Computed values

[r²SCAN+rVV10] polar Pca2₁ phase of Hf0.5Zr0.5O2 with 9.38 cat.% Pb and compensating vacancies on 4.69% of O sites, zero stress, single Zr15Hf14Pb3O61 SQS, homogeneous polarization switching via Pbcm, O ions crossing the cation planes (remark: this method missed its lab check; real films switch at far lower fields): theoretical intrinsic coercivity from the steepest slope of the polarization-reversal path, forward = 13.7 MV/cm, ideal coercive field from the steepest point of the switching energy profile, backward = 14.6 MV/cm
[PBEsol] Ca-doped polar orthorhombic (Pca2_1) Hf0.5Zr0.5O2 with Ca on 3.12% of cation sites, compensating vacancies on 1.56% and uncompensated vacancies on 1.56% of the O sites, 0 GPa, one Zr16Hf15CaO62 quasirandom supercell, spatially uniform +P to −P switching, tetragonal pathway (remark: the same calculation in r2SCAN+rVV10 missed its lab check; real films switch at far lower fields): theoretical intrinsic coercivity from the steepest slope of the polarization-reversal path, forward = 8.7 MV/cm, ideal coercive field from the steepest point of the switching energy profile, backward = 9.3 MV/cm
[r²SCAN+rVV10] polar Pca2₁ phase of ZrO2 with 12.5 cat.% Cr and compensating vacancies on 3.12% of O sites, 0 GPa, one Zr28Cr4O62 quasirandom supercell, spatially uniform +P to −P switching, tetragonal pathway (remark: this method missed its lab check; the tetragonal structure is distorted; real films switch at far lower fields): theoretical intrinsic coercivity from the steepest slope of the polarization-reversal path, forward = 29.7 MV/cm, ideal coercive field from the steepest point of the switching energy profile, backward = 25.8 MV/cm
[r²SCAN+rVV10] polar orthorhombic (space group No. 29) ZrO2 co-substituted with Gd (3.12% of cation sites) and Ga (3.12% of cation sites) plus compensating O-site vacancies (1.56% of O sites), 0 GPa, one Zr30GdGaO63 quasirandom supercell, spatially uniform +P to −P switching, tetragonal pathway (remark: this method missed its lab check; real films switch at far lower fields): theoretical intrinsic coercivity from the steepest slope of the polarization-reversal path, forward = 6.4 MV/cm, ideal coercive field from the steepest point of the switching energy profile, backward = 5.4 MV/cm
[r²SCAN+rVV10] polar Pca2₁ phase of Hf0.5Zr0.5O2 with 6.25 cat.% Sc and compensating vacancies on 1.56% of O sites, film orientation (001), biaxial strain +2%, one Hf15Zr15Sc2O63 SQS, switching path: uniform, via Pbcm, oxygen through the cation planes (remark: this method missed its lab check; real films switch at far lower fields): theoretical intrinsic coercivity from the steepest slope of the polarization-reversal path, forward = 16.4 MV/cm, ideal coercive field from the steepest point of the switching energy profile, backward = 15.9 MV/cm
[r2SCAN] wurtzite GaN doped with Sc (25% of all cation sites), with the dopants restricted to alternating c-planes, Ga36Sc12N48 cell relaxed to zero stress, spatially uniform P reversal passing through the layered hexagonal configuration (remark: the same calculation in r2SCAN+rVV10 missed its lab check; real films switch at far lower fields): theoretical intrinsic coercivity from the steepest slope of the polarization-reversal path, forward = 31.4 MV/cm, ideal coercive field from the steepest point of the switching energy profile, backward = 31.3 MV/cm
[r²SCAN+rVV10] HfO2:(Sc,Ta) in the polar Pca2₁ phase, on 6.25% and 6.25% of cation sites respectively, 0 GPa, one Hf28Sc2Ta2O64 quasirandom supercell, spatially uniform +P to −P switching, tetragonal pathway (remark: this method missed its lab check; real films switch at far lower fields): theoretical intrinsic coercivity from the steepest slope of the polarization-reversal path, forward = 17.5 MV/cm, ideal coercive field from the steepest point of the switching energy profile, backward = 20.0 MV/cm
[r2SCAN] w-ZnO:Mg with Mg at 66.7% of cation sites, biaxially strained (-2%) (0001) film, single Mg32Zn16O48 SQS, coherent polarization reversal through the layered hexagonal phase (remark: the same calculation in r2SCAN+rVV10 missed its lab check; real films switch at far lower fields): theoretical intrinsic coercivity from the steepest slope of the polarization-reversal path, forward = 32.8 MV/cm, ideal coercive field from the steepest point of the switching energy profile, backward = 32.8 MV/cm
[r²SCAN+rVV10] wurtzite GaN with Sc on 4.17% of the cation sites, stress-free, one quasi-random Ga46Sc2N48 cell, uniform polarization reversal through the layered hexagonal structure (remark: this method missed its lab check; real films switch at far lower fields): theoretical intrinsic coercivity from the steepest slope of the polarization-reversal path, forward = 38.7 MV/cm, ideal coercive field from the steepest point of the switching energy profile, backward = 38.6 MV/cm
[r2SCAN] polar Pca2₁ phase of HfO2 with 12.5 cat.% Bi and compensating vacancies on 3.12% of O sites, unstressed, a single quasi-random Hf28Bi4O62 supercell, uniform P reversal in which polar and spacer layers trade places (remark: the same calculation in r2SCAN+rVV10 missed its lab check; real films switch at far lower fields): theoretical intrinsic coercivity from the steepest slope of the polarization-reversal path, forward = 10.9 MV/cm, ideal coercive field from the steepest point of the switching energy profile, backward = 4.2 MV/cm
[r²SCAN+rVV10] Pca2₁ ZrO2 with 6.25% Ce on the cation sites, biaxially strained (+2%) (111) film, single Zr30Ce2O64 SQS, coherent polarization reversal through the tetragonal structure (remark: this method missed its lab check; the tetragonal structure is distorted; real films switch at far lower fields): theoretical intrinsic coercivity from the steepest slope of the polarization-reversal path, forward = 6.8 MV/cm, ideal coercive field from the steepest point of the switching energy profile, backward = 6.6 MV/cm
[PBEsol] polar Pca2₁ phase of HfO2 with 6.25 cat.% La and compensating vacancies on 1.56% of O sites, unstressed, a single quasi-random Hf30La2O63 supercell, uniform P reversal in which polar and spacer layers trade places (remark: the same calculation in r2SCAN+rVV10 missed its lab check; another path to the same state is lower; real films switch at far lower fields): theoretical intrinsic coercivity from the steepest slope of the polarization-reversal path, forward = 14.4 MV/cm, ideal coercive field from the steepest point of the switching energy profile, backward = 10.4 MV/cm
[LDA] polar Pca2₁ phase of ZrO2 with 3.12 cat.% Mg and compensating vacancies on 1.56% of O sites, biaxially strained (+2%) (111) film, single Zr31MgO63 SQS, coherent polarization reversal through the tetragonal structure (remark: the same calculation in r2SCAN+rVV10 missed its lab check; real films switch at far lower fields): theoretical intrinsic coercivity from the steepest slope of the polarization-reversal path, forward = 6.3 MV/cm, ideal coercive field from the steepest point of the switching energy profile, backward = 5.3 MV/cm
[LDA] polar orthorhombic (space group No. 29) ZrO2 with Sn on 6.25% of cation sites and uncompensated V_O on 3.12% of the O sublattice, zero stress, single Zr30Sn2O62 SQS, homogeneous polarization switching via Pbcm, O ions crossing the cation planes (remark: the same calculation in r2SCAN+rVV10 missed its lab check; real films switch at far lower fields): theoretical intrinsic coercivity from the steepest slope of the polarization-reversal path, forward = 12.3 MV/cm, ideal coercive field from the steepest point of the switching energy profile, backward = 12.3 MV/cm
[r²SCAN+rVV10] ZrO2:(Gd,Nb) in the polar Pca2₁ phase, on 3.12% and 3.12% of cation sites respectively, unstressed, a single quasi-random Zr30GdNbO64 supercell, uniform P reversal in which polar and spacer layers trade places (remark: this method missed its lab check; another path to the same state is lower; real films switch at far lower fields): theoretical intrinsic coercivity from the steepest slope of the polarization-reversal path, forward = 14.2 MV/cm, ideal coercive field from the steepest point of the switching energy profile, backward = 12.9 MV/cm
[r2SCAN] polar o-phase of HfO2 (Pca2₁), (101) thin film, +2% biaxial misfit strain, collective polarization reversal with O²⁻ moving across the cation layers, via space group Pbcm (remark: the same calculation in r2SCAN+rVV10 missed its lab check; real films switch at far lower fields): theoretical intrinsic coercivity from the steepest slope of the polarization-reversal path, forward = 20.0 MV/cm, ideal coercive field from the steepest point of the switching energy profile, backward = 19.9 MV/cm
[PBEsol] w-GaN:Sc with Sc at 8.33% of cation sites, biaxially strained (+1%) (0001) film, single Ga44Sc4N48 SQS, coherent polarization reversal through the layered hexagonal phase (remark: the same calculation in r2SCAN+rVV10 missed its lab check; real films switch at far lower fields): theoretical intrinsic coercivity from the steepest slope of the polarization-reversal path, forward = 35.0 MV/cm, ideal coercive field from the steepest point of the switching energy profile, backward = 35.1 MV/cm
[PBEsol] Pca2₁ HfO2 with 6.25% Ce on the cation sites, biaxially strained (-2%) (111) film, single Hf30Ce2O64 SQS, coherent polarization reversal through the tetragonal structure (remark: the same calculation in r2SCAN+rVV10 missed its lab check; the tetragonal structure is distorted; real films switch at far lower fields): theoretical intrinsic coercivity from the steepest slope of the polarization-reversal path, forward = 23.7 MV/cm, ideal coercive field from the steepest point of the switching energy profile, backward = 14.8 MV/cm
[r2SCAN] Ta/N co-substituted polar orthorhombic Hf0.5Zr0.5O2, Ta at 6.25% of the cation sublattice and N at 3.12% of the anion sublattice, 0 GPa, one Hf15Zr15Ta2O62N2 quasirandom supercell, spatially uniform +P to −P switching, tetragonal pathway (remark: the same calculation in r2SCAN+rVV10 missed its lab check; real films switch at far lower fields): theoretical intrinsic coercivity from the steepest slope of the polarization-reversal path, forward = 12.8 MV/cm, ideal coercive field from the steepest point of the switching energy profile, backward = 13.8 MV/cm
[PBEsol] Pca2₁ Hf0.5Zr0.5O2 with 3.12% Ti on the cation sites, zero stress, single Zr16Hf15TiO64 SQS, homogeneous polarization switching via Pbcm, O ions crossing the cation planes (remark: the same calculation in r2SCAN+rVV10 missed its lab check; real films switch at far lower fields): theoretical intrinsic coercivity from the steepest slope of the polarization-reversal path, forward = 15.3 MV/cm, ideal coercive field from the steepest point of the switching energy profile, backward = 15.3 MV/cm
[r²SCAN+rVV10] polar orthorhombic (Pca21) Hf0.5Zr0.5O2 with Ca on 3.12% of the cation sites and compensating vacancies on 1.56% of the O sites, (111) film at -3% biaxial strain, one quasi-random Zr16Hf15CaO63 cell, uniform polarization reversal with the polar and spacer layers swapping roles (remark: this method missed its lab check; real films switch at far lower fields): theoretical intrinsic coercivity from the steepest slope of the polarization-reversal path, forward = 9.4 MV/cm, ideal coercive field from the steepest point of the switching energy profile, backward = 6.1 MV/cm
[LDA] polar orthorhombic (Pca21) Hf0.5Zr0.5O2 with Mg on 3.12% of the cation sites and compensating vacancies on 1.56% of the O sites, (111) film at -3% biaxial strain, one quasi-random Zr16Hf15MgO63 cell, uniform polarization reversal through the tetragonal structure (remark: the same calculation in r2SCAN+rVV10 missed its lab check; the tetragonal structure is no minimum here, so the path may pass by others; real films switch at far lower fields): theoretical intrinsic coercivity from the steepest slope of the polarization-reversal path, forward = 8.2 MV/cm, ideal coercive field from the steepest point of the switching energy profile, backward = 7.4 MV/cm
[PBEsol] polar Pca2₁ phase of Hf0.5Zr0.5O2 with 6.25 cat.% Gd and compensating vacancies on 1.56% of O sites, biaxially strained (+3%) (111) film, single Hf15Zr15Gd2O63 SQS, coherent polarization reversal through the tetragonal structure (remark: the same calculation in r2SCAN+rVV10 missed its lab check; real films switch at far lower fields): theoretical intrinsic coercivity from the steepest slope of the polarization-reversal path, forward = 13.3 MV/cm, ideal coercive field from the steepest point of the switching energy profile, backward = 2.6 MV/cm
[PBEsol] ZrO2:(Ca,Ta) in the polar Pca2₁ phase, on 3.12% and 6.25% of cation sites respectively, 0 GPa, one Zr29Ta2CaO64 quasirandom supercell, spatially uniform +P to −P switching, tetragonal pathway (remark: the same calculation in r2SCAN+rVV10 missed its lab check; real films switch at far lower fields): theoretical intrinsic coercivity from the steepest slope of the polarization-reversal path, forward = 11.1 MV/cm, ideal coercive field from the steepest point of the switching energy profile, backward = 11.2 MV/cm